Within r²SCAN, the (110) surface of BeGaSiBN4 (I-4) is found to have an ionization potential of 5.70 eV.